## alpha-quartz SiO2 (space group P3221), Fe on Si's site, charge +1, spin 3/2, about C2 symmetry, nucleus: O with 2 Si at 1.60 to 1.63 Å, 4.22 Å from the atom with the most spin, mean of 2 alike, the higher in isotropic coupling's size of 2 such
HSE06 results
¹⁷O isotropic hyperfine coupling constant: 0.76 MHz
¹⁷O anisotropic HFCC A_aniso (A∥ = A_iso + 2A_aniso): 0.62 MHz
¹⁷O quadrupole coupling constant: -5.46 MHz
nuclear quadrupole coupling asymmetry η: 0.23
local spin population from Voronoi analysis: -0.009 electrons
N_p↑ − N_p↓ in the atom's PAW sphere: -0.009 electrons